DFT results

When Ga4 P4 S1 Zn1 (R3m) is calculated with r²SCAN+rVV10, the density is 4.16 g/cm³, the energy above competing phases is 15 meV/atom and the cohesive energy is 3.70 eV/atom.
When Ag1 Cu1 O1 (Cmme) is calculated with r²SCAN+U, the formation energy is -0.41 eV per atom.
We ran r²SCAN+U on La2 Mn1 O6 Ti1 (P2<sub>1</sub>/c) and found that its magnetic moment is 0.00 μB per atom.
When Tm2PdSi3 (P6/mmm) is calculated with r²SCAN, with a core hole, the mean Pd 3d5/2 binding energy with a core hole is 337.41 eV and the range of the Pd 3d5/2 binding energies over the sites is 0.00 eV.
We ran AMSET without the carriers' screening of phonons (r²SCAN's bands fitted to HSE06's, with spin-orbit coupling) on Cu4 Se4 Ti1 (R3m) (temperature: 900, bands: hse06, carriers: electrons, doping: 19) and found that its Seebeck coefficient with 10¹⁹ electrons per cm³ at 900 K by AMSET is -293 μV/K, its peak power factor with electrons at 900 K by AMSET is 17.7 μW/(cm K²), its peak power factor with electrons at 900 K by AMSET along the best axis is 20.0 μW/(cm K²), its ratio of the best axis's peak power factor with electrons at 900 K by AMSET to the worst axis's at that doping is 1.2 and its peak figure of merit with electrons at 900 K for an assumed lattice is 0.94.
We ran r2SCAN on Ca1 S2 Tm1(100) surface (Fd-3m) and found that its surface energy is 0.64 J/m².
We ran r²SCAN, quasi-harmonic to first order on rutile HfO<sub>2</sub> (P4<sub>2</sub>/mnm) and found that its mean linear thermal expansion at 300 K by r2SCAN is 2.8 10⁻⁶/K, its mean linear thermal expansion from 300 to 1000 K by r2SCAN is 3.8 10⁻⁶/K, its mean Grüneisen parameter at 300 K by r2SCAN is 0.72 and its thermal pressure coefficient at 300 K by r2SCAN is 1.84 MPa/K. When HfO2 (monoclinic, P21/c) is measured, the linear thermal expansion coefficient is 6.3 10⁻⁶/K (298 to 1773 K).
When O1 Ta6(001) surface (P-1) is calculated with r2SCAN, the work function is 4.53 eV.
When UNbO5 (C2/m) is calculated with r2SCAN, the largest atomic moment is 0.83 μB, the magnetisation is 0.00 T and the lead of parallel spins over the best other order is -2.3 meV per magnetic atom.
We ran r2SCAN on Al1 Bi2 Fe1 O6 (P2<sub>1</sub>) and found that its magnetic moment is 0.00 μB per atom.
When Ba1 K1 Nb1 O6 Ti1 (R3m) is calculated with TASK, the computed excess of the least direct gap over the band gap in TASK is 0.00 eV.
When Sb2 Sn5 (R-3m) is calculated with rev-vdW-DF2, the formation energy is 0.04 eV per atom.